DFT results

| Formula | Space group | System | Theory | Remark | Result | experiment |
|---|---|---|---|---|---|---|
| Ta₂ZnTiLa₂O₂ | P4̄m2, No. 115 | - | vdW-DF-cx | - | mean atomic volume 20.5 Å^3/atom | - |
| V-Ru-Fe compound V₅Ru₂Fe | I4/mmm, No. 139 | +1% uniaxial strain along [001] | DFT (r2SCAN) | - | mean density of states in a window of roughly ±0.2 eV centred on EF 0.728 states/eV per atom; E(ε) − E(0) 1.397 meV/atom; uniaxial stress σ (positive in tension) 3.759 GPa | - |
| hexagonal RhB | - | - | DFT (PBEsol) | - | cell length a 3.356 Å; cell length c 4.087 Å; mass density 9.472 g cm⁻³; mean nearest-neighbour distance 2.117 Å | a = 3.309, c = 4.224 Å (hexagonal) |
| Fe-Pt-Cu-Ni compound Fe₂PtCu₂Ni₂ | C2/m, No. 12 | - | DFT (PBEsol) | - | ΔEf -0.02 eV/atom | - |
| magnesium gold antimonide (MgAuSb) | F4̄3m, No. 216 | -2% biaxial strain in the (001) plane | DFT (r2SCAN) | without LO-TO splitting | highest Γ-point phonon frequency 207 cm⁻¹ | - |
| rock salt InP | - | - | WC | - | B0 84 GPa | bulk modulus 130 GPa (6-coordinate, high-pressure phase) |
| Fe-Ru compound FeRu₃ | I4/mmm, No. 139 | - | DFT (r2SCAN) | not the ground state | ΔEf 0.18 eV/atom | - |
| K₃SbO₄ | P4̄3n, No. 218 | -4.5% biaxial strain in the (001) plane, other dimensions held | DFT (PBEsol) | doubtful: two programs disagree under PBEsol | E(ε) − E(0) 25.80 meV/atom | - |